RPBE gives the (01-12) facet of In1 Pd1 Se2 in R-3m, rhombohedral (slab: large) an adsorption energy of H by RPBE of 0.52 eV, an adsorption energy of OOH by RPBE of 3.44 eV and an adsorption energy of H less that of OOH by RPBE of -2.92 eV.

DFT-PBEsol gives Au4 Pd3 Pt5 in P-1, triclinic a shear modulus of 52 GPa and a Young's modulus of 145 GPa.

HSE06+D3 predicts that Cs2 Ge1 Se4 Zn1 in I-42m, tetragonal has a calculated band gap of 2.72 eV.

DFT-r2SCAN gives Al1 La1 Ni1 in P-62m, hexagonal an energy of formation of -0.49 eV per atom.

DFT-r2SCAN predicts that BaB5C2N2H3 in Cm, monoclinic has a volume of 10.1 Å³ per atom.

DFT-r2SCAN gives N4 Y1 Zr3 in Pm-3m, cubic a volume of 12.6 Å³ per atom.

DFT-PBEsol predicts that Mo2 N1 Nb1 Zn1 in P4/nmm, tetragonal has a density of 9.14 g/cm³, an energy above competing phases of 109 meV/atom and a states at Fermi level of 0.49 per eV per atom.

RPBE gives Mg3 Ni2 Sn1 in Fd-3m, cubic an adsorption energy of H by RPBE of -0.45 eV.

DFT-HSE06 predicts that La6 O12 Te1 in R-3, rhombohedral has a calculated least direct gap of 4.72 eV and a calculated band gap with spin-orbit coupling of 4.57 eV.

r2SCAN+rVV10 gives AlAsO3 in P6322 an energy of formation of -2.34 eV per atom.

RPBE predicts that the (101) surface of Fe4Pd4B in I4/mmm has an adsorption energy of O by RPBE of -0.16 eV.

DFT-r2SCAN gives LaY2SiO5N in Cmc21 an energy of formation of -3.30 eV per atom.

r2SCAN+U+rVV10 gives Pb2Mn5O12 in P-1 a volume of 13.0 Å³ per atom.

DFT-r2SCAN predicts that the (02-21) surface of Ba6Pd5 in R-3 has a surface energy of 0.46 J/m².

HSE06, as a correction to r2SCAN+rVV10 gives the (001) surface of MoTeO6 in P21 an ionisation energy by HSE06 of 10.14 eV and an electron affinity by HSE06 at the most stable face of 6.37 eV.

DFT-r2SCAN gives Cu1 Mo3 S8 V1 in Pnma, orthorhombic an energy above competing phases of 38 meV/atom.